TASK predicts that H at an interstitial site near the interface between (0001)-oriented 4H-SiC and its Al₂O₃ overlayer (5.2 Å into the 4H-SiC from interface 1, the Si face, (0001), of 4H-SiC against Al2O3, bonded to 1 C + 1 Si at charge +1, bonded to 4 Si at charge -1) (remark: one site in one model; the same calculation in HSE06 missed its lab check) has an effective correlation energy U_eff at charge state 0 of -1.50 eV.
HSE06 predicts that interstitial oxygen in amorphous In₂O₃ (peroxide dumbbell when relaxed at charge 0, O–In bonds of 2.13/2.32 Å at one end and 2.18/2.20/2.47 Å at the other) (remark: a learned potential made the glass; not checked against measurements, and a related check on crystals missed; a single hole may be bound too weakly; one site in one model) has an effective two-electron correlation energy (U_eff) of 0.26 eV.